DFT results

According to r2SCAN, Cu Σ5 (001) twist GB (fcc) with O (1 solute atom per 0.64 nm²) (remark: not checked against measurements) has a surface binding energy of the solute relative to an interstitial site in bulk Cu, negative for binding, at the most stable site on either fracture surface of -2.30 eV.